NbW2Te2Se4 in P3m1 was studied in r2SCAN+rVV10, where its volume equals 23.2 Å^3/atom. Within r2SCAN shifted to the HSE06 gap, Ba$_5$Zr$_2$N$_6$ in No. 15 is found to have a static refractive index n(0) of 2.36, a high-frequency dielectric constant of 5.58, a refractive index n (λ = 589 nm) of 2.55, a birefringence in the long-wavelength limit of 0.060, a birefringence at a wavelength of 589 nm of 0.094 and a direct absorption onset at α = 1 μm⁻¹ of 2.62 eV. monoclinic Ag₂Sc₂USe₆ in #12 was studied in r2SCAN+rVV10, where its m$_h$* (∥ b) equals 4.5 m₀, its hole mass along an axis tilted 20° from [101] equals 4.6 m₀ and its hole mass along an axis tilted 18° from [10−1] equals 8.6 m₀. Zr$_5$C$_3$N$_2$ in No. 166 was studied in DFT-r2SCAN, where its average atomic basin volume of zirconium from Bader analysis equals 11.4 Å3, its average atomic basin volume of carbon from Bader analysis equals 14.3 Å3 and its average atomic basin volume of nitrogen from Bader analysis equals 13.3 Å3.